Formula & Case & Method & Remark & Result \\
\hline
reaction RuCl₂(CO)₃* → RuCl₂(CO)₂* + CO* on Al-terminated RuAl(100) precovered with 5.6 CH₃ per nm² & slab cell with a surface area of 1.07 nm² & harmonic transition-state theory on rev-vdW-DF2 & this method missed its lab check on clean surfaces' barriers; the layer rearranges into a higher form than its reference, and a lower one may exist; may be too fast, as any rise to the separated fragments isn't counted & log10 of the forward rate constant in s⁻¹ (200 °C) 3.0; log10 of the forward rate constant in s⁻¹ (300 °C) 5.0; log10 of the forward rate constant in s⁻¹ (400 °C) 6.3 \\
the reaction RhCl3* → RhCl2* + Cl* on Rh(111) precovered with 9.9 CO per nm² & 1.01 nm² cell & harmonic transition-state theory on r2SCAN+rVV10//rev-vdW-DF2 & the same calculation in rev-vdW-DF2 missed its lab check on clean surfaces' barriers; the slab's lower magnetic state isn't used; may be too fast, as any rise to the separated fragments isn't counted & log10 of the forward rate constant in s⁻¹ (200 °C) 6.3; log10 of the forward rate constant in s⁻¹ (300 °C) 7.5; log10 of the forward rate constant in s⁻¹ (400 °C) 8.4; log10 of the reaction probability per collision from the gas (300 °C, if the layer doesn't block it) 0.0 \\
reaction Pt(CH3)2(Cp)* → Pt(CH3)2* + (Cp)* on Si-terminated PtSi(011) (axes b < a < c) & - & harmonic transition-state theory on r2SCAN+rVV10//rev-vdW-DF2 & the same calculation in rev-vdW-DF2 missed its lab check on barriers; the barrier may be too low, as DFT didn't follow the whole path & log10 of the forward rate constant in s⁻¹ (200 °C) 10.7 \\
Al(N(CH₃)₂)3F* → Al(N(CH₃)₂)3* + F* step on Al-terminated ZrAl₃(110) in the D0₂₃ (tI16) structure & - & harmonic transition-state theory on r2SCAN+rVV10//rev-vdW-DF2 & the same calculation in rev-vdW-DF2 missed its lab check on barriers & log10 of the forward rate constant in s⁻¹ (200 °C) 8.2; log10 of the forward rate constant in s⁻¹ (300 °C) 9.2; log10 of the forward rate constant in s⁻¹ (400 °C) 10.0; log10 of the backward rate constant in s⁻¹ (300 °C, per site at unit coverages) 6.0 \\
conversion of the ring species cyclo[CH(O)CHCHCHCHCH]* to cyclo[CCHCH(O)CHCHCH]* with release of H* onto W(110) & - & harmonic transition-state theory on RPBE//rev-vdW-DF2 & - & log10 of the forward rate constant in s⁻¹ (200 °C) 7.2; log10 of the forward rate constant in s⁻¹ (300 °C) 8.3; log10 of the forward rate constant in s⁻¹ (400 °C) 9.0; log10 of the backward rate constant in s⁻¹ (300 °C, per site at unit coverages) 3.1 \\
reaction Ti(CH3CH(CH3)O)* → TiO* + CH3CHCH3* on N/Ti-terminated TiN(100) & - & harmonic transition-state theory on RPBE//rev-vdW-DF2 & - & log10 of the forward rate constant in s⁻¹ (200 °C) 5.1; log10 of the forward rate constant in s⁻¹ (300 °C) 6.6; log10 of the forward rate constant in s⁻¹ (400 °C) 7.7; log10 of the backward rate constant in s⁻¹ (300 °C, per site at unit coverages) 1.3 \\
conversion of adsorbed Ru(acac)2(CO)₂ into adsorbed Ru(acac)2(CO) plus adsorbed CO on Ru(10-15) covered beforehand with 5.9 O per nm² & 1.69 nm² cell, acac: acetylacetonate & harmonic transition-state theory on rev-vdW-DF2 & this method missed its lab check on clean surfaces' barriers; the layer rearranges into a higher form than its reference, and a lower one may exist; the search may have missed a lower arrangement of the layer; may be too fast, as any rise to the separated fragments isn't counted & log10 of the forward rate constant in s⁻¹ (200 °C) 11.9; log10 of the forward rate constant in s⁻¹ (300 °C) 12.1; log10 of the forward rate constant in s⁻¹ (400 °C) 12.3 \\
reaction Hf(HCl)(NH2)CpCl* → Hf(NH2)CpCl* + HCl* on Hf/N-terminated HfN(100) & - & harmonic transition-state theory on r2SCAN+rVV10//rev-vdW-DF2 & the same calculation in rev-vdW-DF2 missed its lab check on barriers; a reactant or product has no intact minimum & log10 of the forward rate constant in s⁻¹ (200 °C) 10.8; log10 of the forward rate constant in s⁻¹ (300 °C) 11.1; log10 of the forward rate constant in s⁻¹ (400 °C) 11.2 \\
surface reaction MoOCl₃_ads → MoOCl₂_ads + Cl_ads on Mo(110) with 23.2 × 10¹⁴ cm⁻² of preadsorbed B & slab cell with a surface area of 1.12 nm² & harmonic transition-state theory on r2SCAN+rVV10//rev-vdW-DF2 & the same calculation in rev-vdW-DF2 missed its lab check on clean surfaces' barriers; may be too fast, as any rise to the separated fragments isn't counted & log10 of the forward rate constant in s⁻¹ (200 °C) 8.9; log10 of the forward rate constant in s⁻¹ (300 °C) 9.6; log10 of the forward rate constant in s⁻¹ (400 °C) 10.0; log10 of the reaction probability per collision from the gas (300 °C) 0.0 \\
the reaction SiH3Cl* → SiH2Cl* + H* on Si-terminated MnP-type RhSi(011) (axes b < a < c) precovered with 4.4 PF3 per nm² & 1.58 nm² cell & harmonic transition-state theory on RPBE//rev-vdW-DF2 & an adsorbed state may be short-lived; the reactant is unbound in this method, so this means little & log10 of the forward rate constant in s⁻¹ (200 °C) 3.3; log10 of the forward rate constant in s⁻¹ (300 °C) 4.6; log10 of the forward rate constant in s⁻¹ (400 °C) 5.5 \\
dissociation of Ir(cyclo[CCHCHCHCH])(CO)₂* into Ir(CO)₂* and cyclo[CCHCHCHCH]* on Al/Ir-terminated IrAl(110) & - & harmonic transition-state theory on RPBE//rev-vdW-DF2 & an adsorbate's ring lies on the surface, and has nearly left its metal & log10 of the forward rate constant in s⁻¹ (200 °C) 4.3; log10 of the forward rate constant in s⁻¹ (300 °C) 5.9; log10 of the forward rate constant in s⁻¹ (400 °C) 7.0 \\
Ti(CH₃)Cl₂(a) → Ti(CH₃)Cl(a) + Cl(a) step on the C49-TiSi₂(021) slab terminated by Si (bulk cell with a < c < b) & - & harmonic transition-state theory on rev-vdW-DF2 & this method missed its lab check on barriers; the surface itself rearranges; the saddle has no imaginary mode on a rigid slab; the barrier may be far too high, as the path may not begin at the reactant's lowest pose; the saddle is mainly another motion than the bond's breaking & log10 of the forward rate constant in s⁻¹ (200 °C) 6.4; log10 of the forward rate constant in s⁻¹ (300 °C) 7.5; log10 of the forward rate constant in s⁻¹ (400 °C) 8.3 \\
surface reaction Mo(NH₃)P(PF₃)(ads) → MoP(PF₃)(ads) + NH₃(ads) on Mo/N-terminated β-Mo₂N(001) & - & harmonic transition-state theory on optB88-vdW//rev-vdW-DF2 & the same calculation in rev-vdW-DF2 missed its lab check on barriers & log10 of the forward rate constant in s⁻¹ (200 °C) 6.7; log10 of the forward rate constant in s⁻¹ (300 °C) 8.0; log10 of the forward rate constant in s⁻¹ (400 °C) 8.8 \\
loss of the cyclic CH₂CHCHCHCHCH ligand from adsorbed Ir(cyclo-CH₂CHCHCHCHCH) to the Ir(100) surface, leaving Ir* & - & harmonic transition-state theory on RPBE//rev-vdW-DF2 & an earlier saddle may be higher & log10 of the forward rate constant in s⁻¹ (200 °C) -2.8; log10 of the forward rate constant in s⁻¹ (300 °C) -0.3; log10 of the forward rate constant in s⁻¹ (400 °C) 1.5; log10 of the backward rate constant in s⁻¹ (300 °C, per site at unit coverages) 0.5 \\
SiH₂I₂* → SiHI₂* + H* on NbSi₂(10-12), Si-terminated, 7.8 CH₃O nm⁻² precoverage & slab cell with a surface area of 1.53 nm² & harmonic transition-state theory on optB88-vdW//rev-vdW-DF2 & the same calculation in rev-vdW-DF2 missed its lab check on clean surfaces' barriers; the surface itself rearranges; it may split as it lands; the barrier may be too high, as the path starts above the reactants' lowest state; the layer rearranges into a higher form than its reference, and a lower one may exist; the barrier may be too low, as DFT didn't follow the whole path & log10 of the forward rate constant in s⁻¹ (200 °C) -1.5; log10 of the forward rate constant in s⁻¹ (300 °C) 1.0; log10 of the forward rate constant in s⁻¹ (400 °C) 2.8 \\
reaction TaCpN* → Ta(Cp)* + N* on N-terminated ε-TaN(10-11) & - & harmonic transition-state theory on optB88-vdW//rev-vdW-DF2 & the same calculation in rev-vdW-DF2 missed its lab check on barriers; the saddle has no imaginary mode on a rigid slab & log10 of the forward rate constant in s⁻¹ (200 °C) 2.4; log10 of the forward rate constant in s⁻¹ (300 °C) 4.2; log10 of the forward rate constant in s⁻¹ (400 °C) 5.5; log10 of the backward rate constant in s⁻¹ (300 °C, per site at unit coverages) 9.7 \\